Calculated properties

formula & symmetry & theory & remark & ΔE$_{mix}$ vs. Fm$\bar{3}$m Al and Fm$\bar{3}$m Ti [meV atom⁻¹] \\
\hline
L12 TiAl$_{3}$ & Pm$\bar{3}$m & MACE-MPA-0 (machine-learned potential) & doubtful: the cell and its end members may not have kept one structure & -401.5 \\
gamma-TiAl & P4/mmm & EAM (force field) & - & -409.3 \\